First-principles data

At the HSE06 level, a neutral In vacancy (V_In) (site 3 of 3) in In5S7 in No. 12 (calculated in a cell of 36 atoms) shows a density of states within about 0.4 eV of the Fermi level of 0.002 states/eV per atom.

According to r2SCAN+D3(BJ), a neutral Pt vacancy (V_Pt) (next to 9 Pt and 3 Ru) in Pt2RhRu3 in No. 156 (pure-element reservoirs, 54-atom supercell) has a defect formation energy of 1.11 eV.

At the HSE06 level, a neutral S vacancy in Pd2Te2SeS in P21 (24-atom cell, from the pure elements) (remark: doubtful: it includes the strain energy of another functional's geometry) shows a defect formation energy of 2.15 eV.

At the r²SCAN level, the (101) surface of Mn3Ni2 in P4/mmm (10.8 Å film) shows a mean distance to the nearest neighbour of 2.505 Å, a distance between the film's outermost nuclei of 10.65 Å and a shortest distance between two atoms of 2.389 Å.

At the PBEsol level, a (001)-oriented BiRhSe surface in No. 198 (d_slab = 12.6 Å) (remark: doubtful: the gap is so narrow that the bands may be crossed or inverted) shows a calculated band gap of 0.06 eV.

According to PBEsol, ZnBeTe2 in No. 26 has a static permittivity of 9.8.

At the rVV10 level, a neutral S vacancy (V_S) (site 4 of 4) in SnGe4S4Se in No. 8 (pure-element reservoirs, 30-atom supercell) shows a defect formation energy of 2.30 eV.

At the PET-MAD-S 1.6 (machine-learned potential) level, Ag2ThBa2Se5 in No. 12 shows a volume of 29.2 Å³ per atom.

At the PBEsol+DMFT level, Ga4Ti2Ca in No. 139 shows a calculated band gap of 0.00 eV.

At the PBEsol+U level, a neutral Am vacancy (V_Am) in AmCl3 in No. 176 (calculated in a cell of 24 atoms) shows a net spin moment of the cell of 27.07 μB and a largest spin moment on one atom of 5.650 μB.

According to r²SCAN, a neutral O vacancy (V_O) in Pd2GdO4 in No. 88 (calculated in a cell of 28 atoms) has a density of states within about 0.4 eV of the Fermi level of 0.381 states/eV per atom, a spin polarisation near the Fermi level of 2.70 %, a net spin moment of the cell of 27.91 μB and a largest spin moment on one atom of 6.933 μB.

At the r2SCAN+D3(BJ) level, Ir replacing Te (Ir_Te) in h-GaTe (on 1 of 16 sublattice sites) shows a lattice constant a of 4.059 Å, a lattice constant c of 16.29 Å, a mean distance from the doped site to its 3 nearest neighbours of 2.379 Å and a change in volume per atom of -4.669 %.

At the r²SCAN level, a (101) slab of Ca4Sr3 (~9 Å thick ({710} of the parent cubic lattice), outermost Ca replaced by Y) shows a work function of 2.72 eV.

At the MACE-MPA-0 (machine-learned potential) level, Ir5Ta in No. 65 shows an energy of formation of -0.40 eV per atom.

According to PBEsol, Cl replacing S (Cl_S) in Cs4SSe in No. 166 (on 1 of 4 sublattice sites) (remark: doubtful: the moment doesn't fit the electron count, so bands are partly filled on this k-mesh) has a net spin moment of the cell of 0.750 μB and a largest spin moment on one atom of 0.013 μB.

At the LDA level, a neutral interstitial H atom (H_i) in ε-Ti2N in No. 136 (calculated in a cell of 24 atoms) shows a density of states within about 0.4 eV of the Fermi level of 0.499 states/eV per atom.

According to PBEsol, the (100) surface of Ho2SbO2 in I4/mmm (3.8 Å film) has a work function of 4.95 eV.

At the GAM level, Pb2Cs2STe2 in No. 12 shows a hole mass (harmonic mean over directions) of 1.329 m_e.

According to AM05+U, P substituting for S (next to 2 Cu and 1 V) in RbCu2VS4 in Ama2 (1 in 16) (remark: doubtful: the result may have an error that comes from the set-up or the analysis) has a largest spin moment on one atom of 0.190 μB.

At the PBEsol level, a (110)-oriented Sn2Pb3S3Se2 surface in No. 107 (d_slab = 5.9 Å) shows a calculated band gap of 1.05 eV.

At the HSE06 level, CdSiSbAs in No. 24 shows a density of 5.191 g/cm³, a mean distance to the nearest neighbour of 2.511 Å, a lattice constant a of 6.063 Å, a lattice constant b of 6.192 Å, a lattice constant c of 11.49 Å and a mean distance from Sb to its 2 nearest neighbours of 2.564 Å.

According to PET-OMat-S (machine-learned potential), Ru2FeSc3Si3 in No. 38 has a bulk modulus of 142 GPa.

According to r2SCAN+rVV10, 3R-MoTe2 has a calculated band gap of 0.91 eV. Experimentally, MoTe2 (2H, P63/mmc) has a band gap of 1.0 eV (bulk, indirect).

At the HSE12s level, the (100) surface of Mg4Zr5 in I4/mmm (9.4 Å film) (remark: doubtful: it includes the strain energy of another functional's geometry) shows a surface energy of 1.54 J/m².

According to HSEsol, a (100)-oriented TaLaGe surface in No. 129 (d_slab = 8.1 Å) has a density of states within about 0.2 eV of the Fermi level of 0.529 states/eV per atom.

At the r²SCAN level, Ba2PdAu6Si in R-3m shows a density of states within about 0.2 eV of the Fermi level of 0.387 states/eV per atom.

According to PBEsol+D3(BJ), a neutral native Li interstitial (Li_i) in Sr3Li4Si2N6 in No. 12 (pure-element reservoirs, 45-atom supercell) (remark: doubtful: it includes the strain energy of another functional's geometry) has a defect formation energy of 1.67 eV.

According to r2SCAN+SOC, a (100)-oriented TaTi surface in No. 65 (d_slab = 4.6 Å) (remark: doubtful: it includes the strain energy of another functional's geometry) has a surface energy of 2.22 J/m².

At the r²SCAN level, Li replacing Mg (Li_Mg) in CuAu3Mg in No. 15 (on 1 of 6 sublattice sites) shows a lattice constant a of 4.704 Å, a lattice constant b of 14.90 Å, a lattice constant c of 4.696 Å, a mean distance from the doped site to its 12 nearest neighbours of 2.806 Å and a change in volume per atom of -0.975 %.

At the BEEF-vdW level, a neutral Rh vacancy (V_Rh) in Bi2RhY in No. 129 (pure-element reservoirs, 32-atom supercell) (remark: doubtful: it includes the strain energy of another functional's geometry) shows a defect formation energy of 0.38 eV.

At the PBEsol+DMFT level, RuZrSi in No. 11 shows a largest lasting moment of a d shell in the paramagnet of 0.083 μB, a largest instantaneous moment of a d shell of 1.458 μB and a mass enhancement of the quasiparticles of 1.080.

According to PBEsol, Ni6Ga8Al in R-3 has a volume of 13.5 Å³ per atom.